Calculated properties

orthorhombic SrGa₂Te₄(010) grown on hexagonal WSe₂(0001) was studied in r²SCAN+rVV10, where its separation work equals 0.308 J m-2, its smallest cross-interface atomic separation equals 3.36 Å and its interfacial dipole equals -0.104 eV.

Within r²SCAN+rVV10, Fm-3m Pt(111) on P6/mmm SrAg5(0001), fit 3 is found to have a separation work of 3.16 J m-2, a smallest cross-interface atomic separation of 2.63 Å and a contact potential difference (CPD) of 2.21 eV.

hexagonal GdInO₃(112̄0) grown on hexagonal LaSeF(101̄2) was studied in r²SCAN+rVV10, where its separation work equals 1.14 J m-2, its smallest cross-interface atomic separation equals 2.13 Å and its interfacial dipole equals -0.00225 eV.

Within r²SCAN+rVV10, body-centered cubic Ta(110) grown on rhombohedral Al₂O₃(011̄2), lattice match 2 (remark: this method failed a lab check: work of separation) is found to have a separation work of 2.02 J m-2.

face-centered cubic Al(110) grown on InSe(0001) [P6̄m2] was studied in r²SCAN+rVV10 (remark: this method failed a lab check: work of separation), where its separation work equals 0.327 J m-2.

Within r²SCAN+rVV10, hexagonal Hf(0001) grown on tetragonal BAsO₄(100) (remark: this method failed a lab check: work of separation) is found to have a separation work of 4.84 J m-2.

Within r²SCAN+rVV10, cubic MgS(100) grown on triclinic HfZrO₄(001) [baddeleyite (001)] is found to have a separation work of 1.76 J m-2, a smallest cross-interface atomic separation of 1.96 Å and an interfacial dipole of -0.558 eV.

layered LiNbO₂(0001) grown on orthorhombic Ca₂Ge(100) was studied in r²SCAN+rVV10, where its separation work equals 1.50 J m-2, its smallest cross-interface atomic separation equals 2.40 Å and its interfacial dipole equals -2.24 eV.

face-centered cubic Al(110) grown on full-Heusler Co₂MnAl(110), lattice match 3 was studied in r²SCAN+rVV10, where its separation work equals 3.06 J m-2, its smallest cross-interface atomic separation equals 2.35 Å and its contact potential difference (CPD) equals -0.575 eV.

orthorhombic Pd₃Te₂(110) grown on hexagonal LaSeF(101̄0) was studied in r²SCAN+rVV10 (remark: this method failed a lab check: work of separation), where its separation work equals 0.441 J m-2.

Within r²SCAN+rVV10, orthorhombic Sr₂PdO₃(001) grown on triclinic Nb₂Se₉(010) is found to have a separation work of 0.738 J m-2, a smallest cross-interface atomic separation of 1.87 Å and an interfacial dipole of -2.83 eV.

orthorhombic perovskite BaTiO₃(010) grown on α-CaF₂(110) was studied in r²SCAN+rVV10, where its separation work equals 1.14 J m-2, its smallest cross-interface atomic separation equals 2.24 Å and its interfacial dipole equals 1.43 eV.